DFT results

Compound & Symmetry & Case & Method & Remark & Result \\
\hline
InAgS$_{2}$(100) surface & Pna2$_{1}$, orthorhombic & 10.5 Å thick & r²SCAN+D4 & - & EA 4.70 eV \\
Mn$_{2}$CuS$_{4}$ & Fd$\bar{3}$m, cubic & - & PBEsol+DMFT & - & largest long-lived d-shell local moment in the paramagnetic state 2.644 μ_B; instantaneous d-shell moment (maximum over sites) 2.985 μ_B \\
Ru$_{3}$TaB & Pm$\bar{3}$m, cubic & - & DFT-r2SCAN & - & electronic DOS in a window of about ±0.4 eV centered on the Fermi energy 0.285 states/eV per atom \\
Hf$_{2}$MgC & R$\bar{3}$m, rhombohedral & - & DFT-r2SCAN & - & cell length a 3.274 Å; lattice constant c 23.29 Å; volumetric mass density 9.062 g/cm3; average nearest-neighbor distance 2.506 Å; shortest nearest-neighbor distance 2.258 Å \\
Nb3S5 & P1 & Ta substituting for Nb (site 3 of 6), 1 in 12 & DFT-PBEsol & - & substitution energy 0.14 eV \\
SnTiNb2S8 & C2 & - & rev-vdW-DF2 & - & electronic DOS in a window of about ±0.4 eV centered on the Fermi energy 0.432 states/eV per atom \\
Rb$_{2}$SiAs$_{2}$ & Ibam, orthorhombic & $\mathrm{Si_{i}}^{×}$, simulation box of 30 atoms & B3LYP & - & computed widest band gap in the vicinity of the Fermi level 2.016 eV; computed highest occupied to lowest unoccupied eigenvalue gap 2.016 eV \\
SnSiGe$_{2}$ & P1, triclinic & $\mathrm{Sn_{Si}}^{×}$ (site 4 of 4), simulation box of 32 atoms & DFT-r2SCAN & - & mean radial displacement of the defect's first coordination shell (positive outward) 0.161 Å; largest host-atom relaxation distance 0.213 Å \\
W$_{2}$TaTi(110) surface & F$\bar{4}$3m, cubic & 4.5 Å thick & MACE-MPA-0 (machine-learned potential) & - & surface energy σ 2.39 J/m2 \\
InNi$_{6}$V & P4/mmm, tetragonal & $\mathrm{N_{i}}^{×}$, simulation box of 32 atoms & HSE12s & - & electronic DOS in a window of about ±0.4 eV centered on the Fermi energy 0.418 states/eV per atom \\
Sn$_{4}$Au$_{4}$Cu$_{3}$Ag & C2/m, monoclinic & - & SG4 & doubtful: it includes the strain energy of another functional's geometry & E$_{form}$ -0.14 eV/atom \\
RbPO$_{3}$(001) surface & P2$_{1}$/c, monoclinic & 12.0 Å thick & r²SCAN+D3(BJ)-ATM & - & EA 0.60 eV \\
Bi$_{4}$NiCo$_{3}$Zr$_{4}$ & P$\bar{4}$3m, cubic & - & DFT-r2SCAN & - & bulk modulus 127 GPa \\
TiSnS2Se2 & C2/m & - & v2-sregTM & - & electronic DOS in a window of about ±0.4 eV centered on the Fermi energy 0.281 states/eV per atom \\
MoTa(110) surface & I4/mmm, tetragonal & 11.2 Å thick & DFT-PBEsol & - & work function Φ 4.12 eV \\
Ga$_{6}$Co$_{4}$TiSc & Amm2, orthorhombic & - & DFT-r2SCAN & - & E$_{form}$ -0.29 eV/atom \\
AlNb$_{2}$C MAX phase & P6$_{3}$/mmc, hexagonal & $\mathrm{La_{Nb}}$, 1 out of 16 & DFT-HSE06 & - & substitution energy 3.30 eV \\
PtRh$_{2}$Mg$_{5}$ & Pbam, orthorhombic & $\mathrm{Rh_{Pt}}^{×}$, simulation box of 32 atoms & MS-B86bl & - & electronic DOS in a window of about ±0.4 eV centered on the Fermi energy 0.379 states/eV per atom \\
Pt3TeS4Se & - & I substituting for S (site 1 of 2) in a sheet, 1 in 16 & DFT-PBEsol & - & substitution energy 0.67 eV \\
LiMnIrO6 & P312 & (11-20) surface, 7.5 Å film & DFT-r2SCAN & doubtful & max. atomic spin moment m$_{s}$ 2.541 μ_B \\
Hf2Au3 & P4/nmm & (001) surface, 14.9 Å film & DFT-PBEsol & - & work function Φ 3.98 eV \\
triclinic CaGe$_{2}$O$_{5}$ & - & - & TASK & - & median optical transition energy E$_{med}$ 12.18 eV \\
Zn2In3AlO8 & R-3m & Sn substituting for In, 1 in 6 & PET-OMat-S (machine-learned potential) & - & substitution energy 0.72 eV \\
Al$_{11}$Co & P$\bar{3}$m1, trigonal & $\mathrm{Ga_{Co}}$, 1 out of 4 & DFT-HSE06 & doubtful & substitution energy 1.53 eV \\